Computed values

We ran DFT-r2SCAN on TaCoSi (Pnma) and found that its density ρ is 11.38 g/cc, its decomposition energy ΔEd (compound minus competing phases) is -119 meV atom⁻¹, its cohesive energy is 6.46 eV per atom and its D(EF) is 0.22 per eV per atom. We ran r2SCAN+rVV10 on monoclinic PbSe₄ (P2₁) and found that its density ρ is 6.13 g/cc, its decomposition energy ΔEd (compound minus competing phases) is 29 meV atom⁻¹ and its cohesive energy is 3.02 eV per atom. We ran DFT-HSE06 on Pb2ZnO3 (Cmc21) and found that its enthalpy of formation is -1.18 eV per atom. When orthorhombic In₂Zn₄As₃I₅ (Amm2) is calculated with DD-r2SCANH with spin-orbit coupling, the offset of the lowest direct gap above the band gap computed with DD-r²SCANH is 0.00 eV.